DFT results

Mg2AsH (space group R-3m), on the lattice of Mg2PH by HSE06+BSE -> refractive index at 589 nm with excitons 2.790
HfSeTe (space group P3m1), +3% biaxial strain in the (0001) plane by rVV10 -> calculated smallest direct gap 0.821 eV